Simulation summary

Calculations on the (001) surface of rock-salt TiN (space group Fm-3m) (16.8 Å film) with DFT-PBEsol yield a near-Fermi-level density of states (DOS, window half-width ≈ 0.2 eV) of 0.410 states/eV per atom. Calculations on the (110) surface plane of NbRu2Al (space group Fm-3m, No. 225) (6.5 Å thick layer) with DFT-PBEsol yield a near-Fermi-level density of states (DOS, window half-width ≈ 0.2 eV) of 0.748 states/eV per atom. Calculations on ScZrGa2Ge2 (space group Amm2) with r²SCAN+SOC yield a near-Fermi-level density of states (DOS, window half-width ≈ 0.2 eV) of 0.366 states/eV per atom. Calculations on a sheet of Ta2PdSe6 (space group C2/m, No. 12) (2-layer-thick film) with rev-vdW-DF2 yield a near-Fermi-level density of states (DOS, window half-width ≈ 0.2 eV) of 0.153 states/eV per atom. With DFT-PBEsol, we obtain for the (10-10) surface plane of ScHfSi (space group P63/mmc, No. 194) (12.1 Å thick layer) a near-Fermi-level density of states (DOS, window half-width ≈ 0.2 eV) of 1.022 states/eV per atom. With DFT-PBEsol, we obtain for NbMoN2 (space group P-6m2) a near-Fermi-level density of states (DOS, window half-width ≈ 0.2 eV) of 0.434 states/eV per atom and a mean carrier speed at the Fermi energy of 4.994 10⁵ m/s. With DFT-r2SCAN, we obtain for the (100) surface of GaAl5 (space group C2/m) (18.1 Å film) a near-Fermi-level density of states (DOS, window half-width ≈ 0.2 eV) of 0.412 states/eV per atom. With DFT-PBE, we obtain for TiSnS2Se2 (space group C2/m, No. 12) a near-Fermi-level density of states (DOS, window half-width ≈ 0.2 eV) of 0.282 states/eV per atom. Calculations on a (100) film of TiSi (ca. 11 Å thick, outermost titanium exchanged for zirconium) with DFT-PBEsol (remark: doubtful) yield a near-Fermi-level density of states (DOS, window half-width ≈ 0.2 eV) of 0.591 states/eV per atom. With DFT (LDA), we obtain for the (100) surface plane of TiCoNiSi2 (space group I-4m2, No. 119) (7.1 Å thick layer) a near-Fermi-level density of states (DOS, window half-width ≈ 0.2 eV) of 0.851 states/eV per atom. Calculations on the (100) surface of LaScSb (space group I4/mmm) (4.5 Å film) with DFT-PBEsol yield a near-Fermi-level density of states (DOS, window half-width ≈ 0.2 eV) of 1.842 states/eV per atom. Calculations on the (110) surface of B2 RhAl (space group Pm-3m) (12.7 Å film) with DFT-r2SCAN yield a near-Fermi-level density of states (DOS, window half-width ≈ 0.2 eV) of 0.298 states/eV per atom. Calculations on a sheet of 2H-TaS2 (5-layer-thick film) with SCAN yield a near-Fermi-level density of states (DOS, window half-width ≈ 0.2 eV) of 0.719 states/eV per atom. With optB88-vdW, we obtain for NbSe2 (space group P63/mmc, No. 194) a near-Fermi-level density of states (DOS, window half-width ≈ 0.2 eV) of 0.870 states/eV per atom. Calculations on the (001) surface plane of epsilon-Ti2N (7.5 Å thick layer) with revPBE yield a near-Fermi-level density of states (DOS, window half-width ≈ 0.2 eV) of 0.935 states/eV per atom. Calculations on KNaAu2 (space group P4/mmm) with DFT (LDA) yield a near-Fermi-level density of states (DOS, window half-width ≈ 0.2 eV) of 0.151 states/eV per atom and a mean carrier speed at the Fermi energy of 6.499 10⁵ m/s.